{"formula": "Ga2AlPAs2", "sg": "No. 119", "xc": "DFT-PBEsol", "formation energy [eV/atom]": -0.37}
{"formula": "iridium(III) bromide", "sg": "No. 12", "measured": "formation enthalpy = -33.1 kcal/mol, or -0.359 eV/atom (298 K)", "xc": "r2SCAN+D3(BJ)", "formation energy [eV/atom]": -0.60}
{"formula": "Ta4Nb2N3 (tantalum niobium nitride)", "sg": "No. 8", "xc": "DFT-PBEsol", "formation energy [eV/atom]": -1.08}
{"formula": "Sr2LaRuO6 (strontium lanthanum ruthenium oxide)", "sg": "No. 148", "xc": "DFT (LDA)", "remark": "doubtful: it includes the strain energy of another functional's geometry", "formation energy [eV/atom]": -2.70}
{"formula": "SnS2", "sg": "Fd-3m", "measured": "SnS2 (P-3m1): formation enthalpy = -153.55 kJ/mol (298 K)", "xc": "DFT (LDA)", "remark": "doubtful: it includes the strain energy of another functional's geometry", "formation energy [eV/atom]": -0.48}
{"formula": "Pb2HfTiO6 (lead hafnium titanium oxide)", "sg": "No. 25", "xc": "vdW-DF-cx", "remark": "doubtful: it includes the strain energy of another functional's geometry", "formation energy [eV/atom]": -2.66}
{"formula": "CuPt-ordered InGaSb2", "xc": "DFT (r2SCAN)", "formation energy [eV/atom]": -0.21}
{"formula": "HfPtSe4 (hafnium platinum selenide)", "sg": "No. 12", "case": "2D sheet, 1 layer", "xc": "PBE+D3(BJ)", "formation energy [eV/atom]": -0.71}
{"formula": "FeCoB (iron cobalt boride)", "sg": "No. 57", "xc": "DFT-PBE", "formation energy [eV/atom]": -0.28}
{"formula": "BiSb5Te5Se", "sg": "P3m1", "xc": "PBE+D4", "formation energy [eV/atom]": -0.13}
{"formula": "Al2CS", "sg": "R3m", "xc": "DFT (LDA)", "remark": "doubtful: it includes the strain energy of another functional's geometry", "formation energy [eV/atom]": -0.50}
{"formula": "MgCdSi2As4", "sg": "No. 82", "xc": "r2SCAN+D3(BJ)", "remark": "doubtful: it includes the strain energy of another functional's geometry", "formation energy [eV/atom]": -0.30}